Computed values

Task: estimate the r²SCAN+rVV10 result for a free-standing (111) slab of monoclinic (P21/c) HfO<sub>2</sub> with 3 cation layers (with 4 H2O taken up on each face per 49 Å² cell) (remark: not checked against measurements; sensitive to the arrangement of H; the k-mesh can miss a band edge).
Answer: ionization energy averaged over both surfaces 6.34 eV, mean electron affinity of the two faces 1.39 eV and calculated bandgap energy (counting any surface states) 4.94 eV

Task: estimate the ωB97X-D3(BJ) result for gaseous InCl(OiPr)⁺ (singlet, cation of: chloro(isopropoxo)indium) (remark: the ion is at best metastable).
Answer: In-Cl internuclear distance 2.202 Å, In-O internuclear distance 1.898 Å and Cl–In–O valence angle 173 °

Q: What does rev-vdW-DF2 give for SiHCH3 adsorbed on Si-terminated IrSi(011) (axes b < a < c)?
A: The Bader net charge Q<sub>ads</sub> is 0.78 e, the adsorbate-induced work function change, one adsorbate per 1.57 nm² is -0.22 eV and the largest harmonic frequency of the adsorbed species is 3017 cm^-1.

Q: What does HSE06 (relaxed in HSE06) give for N on O's site in amorphous InGaZnO4 (cooled at 3 K/ps) (at an O site originally bonded to Ga at 1.85 Å, Zn at 1.97 Å, Zn at 2.14 Å, In at 2.21 Å) (remark: a learned potential made the glass; not checked against measurements, and a related check on crystals missed; one site in one model)?
A: The energy of the oxygen vacancy filling reaction with half a molecule of N<sub>2</sub> (defect charge 0 unfilled and -1 filled, Fermi level at the conduction band minimum, negative if favoured) is -0.20 eV and the energy of the oxygen vacancy filling reaction with half a molecule of N<sub>2</sub> (defect charge +2 unfilled and -1 filled, Fermi level at the conduction band minimum, negative if favoured) is -0.42 eV.

Task: estimate the rev-vdW-DF2 result for the band of the rock of NH2 bonded to Si (the highest in wavenumber of 3 such; one mode per cell) at the reacting site after the step N-H* + Hf(NMe2)4 → N-Hf(NMe2)3* + HNMe2 on β-Si<sub>3</sub>N<sub>4</sub>(0001) with 6.0 NH<sub>2</sub>/nm² and 6.0 NH/nm² (1.5 nm² cell) (remark: such values missed their lab check in r2SCAN+rVV10; the product may have lower forms).
Answer: harmonic vibrational frequency 911 cm^-1

Task: estimate the rev-vdW-DF2 result for the RuCp2/Ni(111) adsorption system with no coadsorbates (coverage 1.20 per nm², intact) (remark: the same calculation in r2SCAN+rVV10 missed its lab check; at best metastable, as a reacted form is lower in r2SCAN+rVV10).
Answer: E<sub>ad</sub> (negative values indicate attraction to the surface) -0.68 eV

Q: What does rev-vdW-DF2 give for CH<sub>3</sub>C(C)CH<sub>3</sub> on the (110) surface of molybdenum?
A: The Bader net charge Q<sub>ads</sub> is -0.91 e, the adsorbate-induced work function change, one adsorbate per 1.12 nm² is -0.42 eV and the largest harmonic frequency of the adsorbed species is 3002 cm^-1.

Task: estimate the PBEsol result for the Σ27 (115)[1-10] symmetric tilt grain boundary in CsCl-type RuAl (remark: not checked against measurements).
Answer: ideal work of separation 3.95 J m⁻²